{"compound": "americium oxybromide", "system": "Y_Am center in a sheet, 25% Y", "method": "DFT (PBEsol)", "remark": "doubtful", "density of states within about 0.4 eV of the Fermi energy [states/eV per atom]": 1.291, "spin polarization ratio near the Fermi energy [%]": 100}
{"compound": "vanadium dioxide(R)", "system": "(101) surface, 9.5 Å film", "observed": "VO2 (P21/c): work function 4.81 eV", "method": "WC", "vacuum work function [eV]": 4.84}